Calculations on a neutral Sb self-interstitial (Sbᵢ) in ordered KPbAs₀.₅Sb₀.₅ in P3m1, trigonal (24-atom cell, chemical potentials of the pure elements) with optB86b-vdW (remark: doubtful: it includes the strain energy of another functional's geometry) yield a defect formation energy of 1.54 eV.

With OFR2, we obtain for a neutral Nb vacancy (next to 2 Nb and 6 Ru) in Nb2Ru in P-3m1 (54-atom cell, Ru-rich) (remark: doubtful: it includes the strain energy of another functional's geometry) a defect formation energy of 2.66 eV.

With HSE06 hybrid DFT, we obtain for a neutral vacancy on the W sublattice (V_W) in Mo₂Te₈TiW in P6̄m2, hexagonal (48-atom cell, chemical potentials of the pure elements) (remark: doubtful: it includes the strain energy of another functional's geometry) a defect formation energy of 3.11 eV.

Calculations on a neutral P-on-B antisite defect (P_B) in BCo₂LaP in I4mm, tetragonal (25-atom cell, chemical potentials of the pure elements) with WC (remark: doubtful: it includes the strain energy of another functional's geometry) yield a defect formation energy of -1.23 eV.

Calculations on a neutral vacancy on the Ge sublattice (V_Ge) (site 3 of 3) in BaSi2-type strontium digermanide (supercell of 24 atoms, under germanium-rich conditions) with vdW-DF2 (remark: doubtful: it includes the strain energy of another functional's geometry) yield a defect formation energy of 0.66 eV.

Calculations on a neutral vacancy on the Se sublattice (V_Se) (site 2 of 3) in Hf₂Se₃TaTe₃ in P3m1, trigonal (36-atom cell, chemical potentials of the pure elements) with rVV10 yield a defect formation energy of 3.86 eV.

With DFT (PBEsol), we obtain for a neutral Al-on-Cu antisite defect (Al_Cu) in Al₆Ba₂CuPd in R3̄m, rhombohedral (40-atom cell, chemical potentials of the pure elements) (remark: doubtful) a defect formation energy of 0.25 eV.

With r2SCAN meta-GGA, we obtain for a neutral vacancy on the Pt sublattice (V_Pt) (site 1 of 2) in Pt₄Se₁₀Ti in P3̄m1, trigonal (45-atom cell, chemical potentials of the pure elements) (remark: doubtful: it includes the strain energy of another functional's geometry) a defect formation energy of 3.39 eV.